DFT results

## BiSb3Se6 [P21/m], (100)-oriented surface, t_film = 11.4 Å
GGA-PBEsol results
surface energy: 0.25 J/m²

## SnSi9 [Cm], P replacing Si (PSi) (site 1 of 5), 1 out of 27
GGA-PBEsol results
substitution energy: 0.23 eV

## MnRh3Pt [P21/m], (010) surface, 5.7 Å film
PBEsol+DMFT results
remark: not the ground state
largest lasting moment of a d shell in the paramagnet: 3.957 μB
largest instantaneous moment of a d shell: 4.062 μB

## Y2Sc3InN6 [P4mm], Al replacing In (AlIn), 1 out of 4
DD-RSH-CAM results
computed widest gap near the Fermi level: 1.365 eV
computed gap between filled and empty levels: 1.365 eV